Computed values

Calculations on CsCdAuTe2 (space group Cmme) with r2SCAN+rVV10 yield a principal EFG component Vzz at the Te site of -11.9 ×10²¹ V/m² and an EFG asymmetry parameter η at the Te site of 0.89.
With r2SCAN+rVV10 shifted to the HSE06 gap, we obtain for C13H14N4O3S (space group P-1) a long-wavelength index of refraction of 1.76, a high-frequency dielectric constant of 3.09, an index of refraction at 589 nm of 1.80, a long-wavelength birefringence of 0.349, a 589 nm birefringence of 0.392 and an Abbe no. of 23.
Calculations on CsRb2WCl8 (space group P-1) with r2SCAN+U+rVV10 shifted to the HSE06 gap yield a n(589 nm) at 49° from c of 1.92, a n(589 nm) at 52° from c of 2.00 and a refractive index n at 41° from [100] (λ = 589 nm) of 2.04.
Calculations on Ba2Mg12Si7 (space group P-3) with r2SCAN shifted to the HSE06 gap yield a calculated absorption onset energy minus bandgap of 0.20 eV, a photon energy hν at the 10 per micron onset of direct absorption of 1.43 eV, a direct contribution to the absorption coefficient at 589 nm of 51 per μm and a theoretical maximum power conversion efficiency of a 0.5 μm thick solar cell from direct absorption of 10.8 %.